PBEsol run on AlScIn₂N₄ [P2/m, monoclinic] finished: calculated energy band gap = 0.93 eV
B3LYP run on BaCu2O2 [I41/amd], at 9 GPa finished: calculated energy band gap = 3.27 eV
HSE06 run on VIrCo [P6₃/mmc, hexagonal], biaxially strained by -0.75% in the (0001) plane finished: mean atomic volume = 12.0 A^3/atom
HSEsol run on Ni3Cu [R-3m] finished: electronic DOS in a window of about ±0.4 eV centered on the Fermi energy = 0.242 states/eV per atom, spin polarisation near the Fermi level = -8.95 %, largest atomic spin magnetic moment = 1.032 μB
GAM run on Si2GeS6 [Fdd2] finished: electron band mass = 1.01 m_e
LDA run on TiAuIn [F4̄3m, cubic] finished: lowest optical phonon frequency at Γ (imaginary shown as negative) = 181.5 cm^-1
r²SCAN run on Gd₂Si₂O₇ (gadolinium pyrosilicate) [C2/m, monoclinic], external pressure of 5 GPa finished: largest atomic spin magnetic moment = 6.912 μB
HSE06 run on zinc-blende cadmium telluride, biaxially strained by +2% in the (111) plane finished: calculated energy band gap = 1.33 eV; vs measured: unstrained CdTe (zincblende, F-43m): band gap = 1.56 eV (300 K)
r²SCAN run on MgSnN₂ (magnesium tin nitride) [I4₁/amd, tetragonal] (remark: doubtful) finished: ΔHf = -0.41 eV/atom
r²SCAN run on AlSb (aluminum antimonide) [P4₂/mnm, tetragonal] (remark: doubtful: two programs disagree under PBEsol) finished: direction-averaged lattice contribution to the thermal conductivity at 300 K with every element isotopically pure = 20.05 W/(m K)
SevenNet-l3i5 (machine-learned potential) run on ThOsH₆ [R3̄m, rhombohedral], external pressure of 6 GPa finished: lowest optical phonon frequency at Γ (imaginary shown as negative) = -305.1 cm^-1
EV93 run on RbKNa₂SeS [Imm2, orthorhombic] finished: average ε∞ = 3.413, mean long-wavelength refractive index = 1.847
HISS run on Ti₃Au [I4/mmm, tetragonal], cell parameters taken from Ti₃Cu finished: electronic DOS in a window of about ±0.2 eV centered on the Fermi energy = 0.821 states/eV per atom
LDA run on Ag₂ZnSiS₃Se [Cm, monoclinic] finished: ΔHf = -0.48 eV/atom
RS-DDH run on CdGa₂Te₄ (cadmium gallium telluride) [P4̄2m, tetragonal] finished: calculated Eg (direct) = 1.323 eV
r²SCAN run on BaAlSn [P6̄m2, hexagonal] finished: crystal density = 4.809 g cm⁻³, avg. NN distance rNN = 3.037 Å, cell parameter a = 4.645 Å, unit-cell parameter c = 5.229 Å, average Ba-site bond length (12 nearest neighbors) = 3.745 Å
r2SCAN+rVV10 run on WMo₂ [Fd3̄m, cubic], cell parameters taken from WCr₂ finished: electronic DOS in a window of about ±0.2 eV centered on the Fermi energy = 0.876 states/eV per atom
PBEsol run on LiNbIrGa [F4̄3m, cubic] (remark: doubtful) finished: low-frequency dielectric constant = 37.5
RPA@r2SCAN run on Ti₂NiSi [P4/mmm, tetragonal] finished: ΔHf = -0.46 eV/atom
r²SCAN run on Sr2CdO3 [Immm], on the lattice of Ca2CdO3 finished: lowest optical phonon frequency at Γ (imaginary shown as negative) = 124.8 cm^-1, average ε∞ = 4.074, mean long-wavelength refractive index = 2.018
r²SCAN run on AgNiSb₂ [P3̄m1, trigonal] finished: ΔHf = -0.10 eV/atom
r²SCAN run on Sn2Ge7CSi2 [P1] finished: electronic DOS in a window of about ±0.4 eV centered on the Fermi energy = 0.064 states/eV per atom
HSE06+BSE run on La₄Lu₂O₉ [P3̄m1, trigonal] finished: refractive index n at 589 nm with electron-hole interaction = 2.172
PBEsol run on ZnSiN₂ (zinc silicon nitride) [R3̄m, rhombohedral], uniaxially strained by +1.6% along [0001] finished: lowest optical phonon frequency at Γ (imaginary shown as negative) = 71.42 cm^-1, lattice thermal conductivity at 300 K, averaged over x, y and z = 10.98 W/(m K), κ_lat ⊥ c at 300 K = 14.44 W/(m K), direction-averaged lattice contribution to the thermal conductivity at 300 K with every element isotopically pure = 11.16 W/(m K)